{"compound": "NiAl", "space_group": "Pm-3m", "system": "Y diffusion via vacancies, starting from Y_Ni + V_Ni, lowest-energy pair with Y moved to the Al site", "method": "optB86b-vdW on r²SCAN geometries", "remark": "the same calculation in r2SCAN missed its lab check; may not be converged with the cell's size; an upper bound", "diffusion activation energy at constant vacancy concentration [eV]": 2.01}
{"compound": "SiH3(NEt2) adsorbed on Si(111), with one H on each top Si atom", "system": "0.87 intact molecules per nm²", "method": "ωB97M-V//r²SCAN+rVV10", "remark": "not checked against measurements", "E_slab+ads − E_slab − E_ads,free [eV]": -0.48}
{"compound": "MoS2", "system": "primary Mo recoil, 2H polytype, 6-fold S-coordinated, 150-atom supercell at 0 K, r2SCAN+rVV10 lattice constants, recoil along [-1 0.5 0.5 0.29], 24° from the nearest bond direction, impact parameter 1.0 Å to the S atom 2.2 Å ahead, single trajectory at a 20.6 eV recoil", "method": "r²SCAN molecular dynamics", "instantaneous KE of the primary recoil (t = 67.62 fs) [eV]": 1.94, "instantaneous KE of the primary recoil (t = 102.42 fs) [eV]": 1.34, "instantaneous KE of the primary recoil (t = 152.73 fs) [eV]": 1.12, "instantaneous KE of the primary recoil (t = 228.21 fs) [eV]": 1.84, "instantaneous KE of the primary recoil (t = 339.54 fs) [eV]": 0.36, "instantaneous KE of the primary recoil (t = 509.41 fs) [eV]": 0.09}
{"compound": "In solute at the Σ5(210)[001] STGB in fcc Rh", "system": "one solute per 0.81 nm² of boundary area", "method": "PBEsol", "remark": "the same calculation in r2SCAN missed its lab check", "segregation energy at the most stable site, relative to a substitutional site in bulk Rh (negative = favorable segregation) [eV]": -0.84}
{"compound": "gaseous CoCl(NH2)", "system": "name: amidochlorocobalt", "method": "binary-encounter-Bethe (BEB) theory on G0W0 levels//ωB97X-D3(BJ)", "remark": "not checked against measurements", "Maxwellian EII rate coefficient at kT_e = 2 eV [m³/s]": 2.5e-16, "Maxwellian EII rate coefficient at kT_e = 3 eV [m³/s]": 2e-15, "Maxwellian EII rate coefficient at kT_e = 5 eV [m³/s]": 1.3e-14, "Maxwellian EII rate coefficient at kT_e = 10 eV [m³/s]": 6.6e-14}
{"compound": "Ni2Al3", "space_group": "P-3m1", "system": "N bound to the Ni vacancy, nearest neighbors of N: 4 Al", "method": "r²SCAN+rVV10 on rescaled r²SCAN geometries", "remark": "not checked against measurements; the lowest interstitial has a host atom off its site, which may take a high barrier to reach; in the undisturbed crystal it would dissolve less, bind to vacancies more strongly and perhaps move faster", "vacancy trapping energy of interstitial nitrogen neglecting zero-point energy (positive when trapping is favorable) [eV]": 1.23, "vacancy trap binding energy for the nitrogen interstitial (attraction positive, r2SCAN ZPVE included) [eV]": 1.23}
{"compound": "hexagonal La2O3", "system": "Al_{La}–N_{O} complex, S = 1/2 center of charge +2 and roughly C1 symmetry, on the O site coordinated by 4 La at 2.39 Å on average", "method": "DD-PBE0 on HSE06 geometries", "net unpaired spin on all aluminum atoms combined [electrons]": 0.01, "net unpaired spin on all lanthanum atoms combined [electrons]": 0.01, "net unpaired spin on all nitrogen atoms combined [electrons]": 0.68, "net unpaired spin on all oxygen atoms combined [electrons]": 0.31}
{"compound": "(0001)-oriented wurtzite Al0.67Sc0.33N between shorted (110)-oriented tungsten electrodes", "system": "8 cation planes thick, ordered alloy with zigzag chains of the rarer cation, bcc W strained to fit the film, abrupt single-domain model, with 2/3 N added for each outermost cation at its top interface, polarized away from the top interface", "method": "RPBE on r²SCAN+rVV10 geometries", "remark": "the same calculation in HSE06 missed its lab check; an electrode reconstructed", "electron Schottky barrier height with polarization pointing away from the interface [eV]": 1.71, "electron injection barrier at the electrode to which the polarization points [eV]": 1.27, "hole barrier height for polarization directed away from the interface [eV]": 1.20, "Schottky barrier for holes ΦBp (P toward the contact) [eV]": 1.64}